DFT results

Task: estimate the DFT-r2SCAN result for CsAsF₆ (R-3).
Answer: volume 16.7 Å³/atom

Q: What does DFT-HSE06 give for the (11-20) facet of CaCdAsBr (P-6m2) (9.6 Å film)?
A: The computed band gap is 2.18 eV.

Q: What does DFT-PBE give for the (100) facet of ScNbB₂ (Pmn2₁) (4.7 Å film)?
A: The work function is 3.49 eV.

Q: What does DFT (LDA) give for L12 Fe3Ni (Pm-3m)?
A: The magnetic moment is 2.14 μB/atom.